DFT results

We ran r²SCAN on a neutral arsenic-site vacancy (9-fold site) in ZrHfGe2As2 in P4mm (pure-element reservoirs, 24-atom supercell) and found that its formation energy is 2.32 eV.

When a neutral Zn vacancy in WFe4Zn in F-43m (24-atom cell, from the pure elements) is calculated with HSE (remark: doubtful: it includes the strain energy of another functional's geometry), the formation energy is 2.91 eV.

We ran r²SCAN on a neutral aluminum-on-phosphorus antisite defect (next to 3 Al and 1 Ga) in Al2Ga2NP3 in R3m (pure-element reservoirs, 32-atom supercell) and found that its formation energy is 4.00 eV.

We ran GGA-PBEsol on a neutral Se vacancy (next to 3 Hf) in a sheet of Hf2TaSe6 (27-atom cell, from the pure elements) and found that its formation energy is 2.88 eV.

We ran r²SCAN on a neutral Si vacancy in AgAlSiTe4 in I-4 (35-atom cell, from the pure elements) and found that its formation energy is 2.51 eV.

We ran GGA-PBEsol on a neutral As-on-Ni antisite (4-fold site) in Y2IrNi3As4 in P-4m2 (30-atom cell, from the pure elements) and found that its formation energy is 1.29 eV.

We ran r²SCAN on a neutral thallium-on-yttrium antisite defect in Tl2ScYTe4 in P2/m (pure-element reservoirs, 32-atom supercell) and found that its formation energy is 4.56 eV.

When a neutral La vacancy (site 5 of 5) in MgLa14Bi in P4/mmm (32-atom cell, from the pure elements) is calculated with GGA-PBEsol, the formation energy is 1.39 eV.